FeB-type MnB [Pnma], (001) surface, 4.1 Å film; PET-OMat-S (machine-learned potential); γ_surf: 3.10 J m-2
BaAgAs [P63/mmc], (11-20) surface plane, film thickness 11.4 Å; SCAN (remark: doubtful: it includes the strain energy of another functional's geometry); γ_surf: 0.80 J m-2
WSeTe [P-3m1], sheet, 2-layer; DFT (PBE); ionization energy: 5.11 eV
HfZrSi2O8 [I-4], neutral O-site vacancy (site 1 of 2), simulation box of 24 atoms; DFT (PBE); calculated largest gap near E_F: 2.240 eV; calculated energy of the lowest unoccupied state relative to the highest occupied state: 2.240 eV